Calculated properties

Within PBE+D3(BJ), Cu3Al5 in Pmm2 (ε_[001] = -0.75%, uniaxial) is found to have a density of states within about 0.2 eV of the Fermi level of 0.334 states/eV per atom.

Pd3Ag3Sn2 in Pmm2 was studied in LDA, where its density of states within about 0.2 eV of the Fermi level equals 0.413 states/eV per atom.

Within LDA, ZrTaC2 in P4/mmm (ε_biax = +0.8% in the (001) plane) is found to have a density of states within about 0.2 eV of the Fermi level of 0.293 states/eV per atom and a mean Fermi velocity of 7.401 10⁵ m/s.

Na6SiSe in P-6m2 was studied in LDA, where its density of states within about 0.2 eV of the Fermi level equals 0.266 states/eV per atom.

Within GGA-PBEsol, Ta4MoC5 in R-3m is found to have a density of states within about 0.2 eV of the Fermi level of 0.357 states/eV per atom.

Within GGA-PBE, Pd2NiPtGe4 in Pm (-2.4% biaxial strain in the (001) plane, other dimensions held) is found to have a density of states within about 0.2 eV of the Fermi level of 0.313 states/eV per atom.

Within WC, ilmenite-type MnSnO3 (+2.25% [11-20]/[0001] shear strain) (remark: not the ground state; doubtful) is found to have a density of states within about 0.2 eV of the Fermi level of 0.038 states/eV per atom and a spin polarisation near the Fermi level of 85.85 %.

Within GGA-PBEsol, NaBa3N in P63/mmc (+4.5% shear strain between [0001] and [1-100]) is found to have a density of states within about 0.2 eV of the Fermi level of 0.773 states/eV per atom, an energy relative to the unstrained cell of 0.277 meV/atom and a shear stress of 0.053 GPa.

Within GGA-PBEsol, Fe4GaAlB4 in Cmmm is found to have a density of states within about 0.2 eV of the Fermi level of 0.486 states/eV per atom, a spin polarisation near the Fermi level of -10.58 % and a largest spin moment on one atom of 1.248 μB.

Within LDA, fluorite-type PtGa2 in Fm-3m is found to have a density of states within about 0.2 eV of the Fermi level of 0.378 states/eV per atom, a mean Fermi velocity of 10.61 10⁵ m/s, a shear modulus (Hill average) of 21.89 GPa, a Young's modulus (Hill average) of 62.39 GPa, an elastic constant C11 of 158.3 GPa and an elastic constant C12 of 128.0 GPa.

TiHf2C2N in I4mm (ε_[110] = -4.5%, uniaxial) was studied in LAK, where its density of states within about 0.2 eV of the Fermi level equals 0.203 states/eV per atom.

β-NbRu was studied in LDA, where its density of states within about 0.2 eV of the Fermi level equals 1.511 states/eV per atom and its mean Fermi velocity equals 3.497 10⁵ m/s.

HgSiBi2 in P3m1 (at 3 GPa) was studied in GGA-PBE, where its density of states within about 0.2 eV of the Fermi level equals 0.501 states/eV per atom.

Co3Cu in P-3m1 (ε_biax = -0.75% in the (11-20) plane) was studied in GGA-PBEsol, where its density of states within about 0.2 eV of the Fermi level equals 0.767 states/eV per atom, its spin polarisation near the Fermi level equals -56.42 %, its largest spin moment on one atom equals 1.559 μB, its energy relative to the unstrained cell equals 1.546 meV/atom and its mean in-plane stress, positive in tension equals -3.030 GPa.

Ag3Cu3Sn2 in Pm (+2% biaxial (100) strain at constant perpendicular cell length) was studied in GGA-PBE, where its density of states within about 0.2 eV of the Fermi level equals 0.298 states/eV per atom, its energy relative to the unstrained cell equals 7.523 meV/atom and its mean in-plane stress, positive in tension equals 3.491 GPa.

Within GGA-PBEsol, C54 TiSi2 is found to have a density of states within about 0.2 eV of the Fermi level of 0.374 states/eV per atom.

Within GGA-PBEsol, HfZrCN in R3m is found to have a density of states within about 0.2 eV of the Fermi level of 0.239 states/eV per atom and a mean Fermi velocity of 8.546 10⁵ m/s.

TaP in Fm-3m was studied in r²SCAN, where its density of states within about 0.2 eV of the Fermi level equals 0.661 states/eV per atom and its mean Fermi velocity equals 7.787 10⁵ m/s.

PtCu3Al6 in Pm was studied in LDA, where its density of states within about 0.2 eV of the Fermi level equals 0.267 states/eV per atom.

Within vdW-DF-C09, ReRh in P4/mmm (+2% strain along the [110] axis, no transverse cell relaxation) is found to have a density of states within about 0.2 eV of the Fermi level of 0.975 states/eV per atom, a mean Fermi velocity of 5.000 10⁵ m/s, an energy relative to the unstrained cell of 9.851 meV/atom and a uniaxial stress, positive in tension of 10.66 GPa.

Within AM05, Ba2SrIrO6 in Fm-3m (remark: not the ground state) is found to have a density of states within about 0.2 eV of the Fermi level of 0.315 states/eV per atom, a spin polarisation near the Fermi level of 29.03 % and a largest spin moment on one atom of 1.015 μB.

Within PW91, Nd2NiSi3 in P-6m2 is found to have a density of states within about 0.2 eV of the Fermi level of 4.950 states/eV per atom, a spin polarisation near the Fermi level of 84.27 % and a largest spin moment on one atom of 3.159 μB.

Within LDA, ScMg in Pm-3m (lattice parameters set to ScAg values) is found to have a density of states within about 0.2 eV of the Fermi level of 1.171 states/eV per atom and a mean Fermi velocity of 2.989 10⁵ m/s.

Within GGA-PBEsol, Cu3Ge in P-6m2 (+1.5% biaxial strain in the (0001) plane) is found to have a density of states within about 0.2 eV of the Fermi level of 0.289 states/eV per atom, a mean Fermi velocity of 9.645 10⁵ m/s and a mean in-plane stress, positive in tension of 2.812 GPa.